First-principles data

Calculations on a substitutional Ru impurity at the Hf site ($\mathrm{Ru_{Hf}}$) in monoclinic HfO$_{2}$ (P2$_{1}$/c, #14) (net spin moment: 3 μB for charge +1, 2 μB for charge 0) with HSE06 (remark: such values missed their lab check) yield a luminescence band width at 0 K for capture of an electron by the defect with charge +1 of 0.51 eV. Calculations on the Ir interstitial ($\mathrm{Ir_{i}}$) in β-Si$_{3}$N$_{4}$ (P6$_{3}$/m, #176) (net spin moment: 1 μB for charge +2, 2 μB for charge +1) with HISS (remark: such values missed their lab check) yield a luminescence band width at 0 K for capture of an electron by the defect with charge +2 of 0.66 eV.